Computed values

formula, symmetry, system, method, result
GeSi3C3Sn, #6, (010) plane strained biaxially by -2.4%, PBE+D3(BJ), DOS near E_F (about ±0.2 eV) 0.045 states/eV per atom
cubic SrRuO3, #221, -, r2SCAN, DOS near E_F (about ±0.2 eV) 0.239 states/eV per atom; DOS spin polarization near E_F -60.64 %